* monoclinic HfSiGe2O8 (P2/m): DFT-r2SCAN hole mass (harmonic mean over directions) 1.688 m_e
* hexagonal potassium metagallate (P63/mmc): DFT-HSE06 (remark: doubtful) hole mass (harmonic mean over directions) 1.402 m_e
* rhombohedral Cd6S5Se (R3m): rev-vdW-DF2 hole mass (harmonic mean over directions) 0.322 m_e
* hexagonal caesium arsenate (P63): DFT-HSE06 (remark: doubtful) hole mass (harmonic mean over directions) 5.524 m_e